Simulation summary

Compound  Case  Method  Remark  log₁₀ of the uptake-rate ratio of oxidized Cu to SiO2 at 250 °C  log₁₀ of the uptake-rate ratio of oxidized Cu to SiO2 at 350 °C
Cu2O(100) (native Cu oxide model, 5.6 bridging OH/nm²) vs. a-SiO2 (4.1 OH/nm²)  initial uptake of HfCl4 after the inhibitor butanethiol (100 Pa; a full layer wherever it stays), at 10 Pa precursor  transition-state theory on rev-vdW-DF2//r2SCAN+rVV10 (no better than guessing on published processes)  this method missed its lab check on sticking probabilities; first steps on ideal surfaces, not a film's selectivity; one patch of a glass that a learned potential made; the slab has a lower form; this approach missed its lab check on selectivity; uptake on oxidised Cu may be too low  -40.9  -34.3